Calculated properties

At the DFT-PBEsol level, Ti at the fcc Ir Σ9 (221)[1-10] symmetric tilt GB (1 solute atom per 0.89 nm²) (remark: the same calculation in r2SCAN missed its lab check) shows a segregation energy from a substitutional site in bulk Ir (negative if bound) (most stable site) of -0.21 eV.